Computed values

| Crystal | Case | Theory | Remark | Result |
|---|---|---|---|---|
| a-TiSi2O6 | reaction Si-O + NH3 → Si-NH2 + H-O of one molecule with one Si-O bond, for a representative 1.6 Å bond between the Si under attack (bound to 4 O) and the leaving-group O (bound to 1 Si and 2 Ti, at 100° and 151° to the bond) | r2SCAN+rVV10 | barely checked against measurements; a learned potential made the glass; other bonds change too; probably about 0.2 eV too low, to judge by coupled cluster on molecules; the search is unsure in glasses with a metal; the attacked bond doesn't fully break; includes a lasting rearrangement of the glass | transition-state energy relative to the gas-phase molecule and pristine glass 1.71 eV |
| the intermediate in the aqueous cleavage of the Si-O bond of Si(OH)3-OH by OH⁻ with N(CH3)4⁺ | 3 further explicit waters, etchant at 1 mol/L, its parts already together, associative path; at this point: adduct | ωB97M-V/SMD//B3LYP-D4 | - | Si(central)–O(leaving) Wiberg index 0.55; intrinsic atomic orbital partial charge on the central silicon atom 1.85 e; IAO partial charge of the leaving oxygen atom -0.91 e |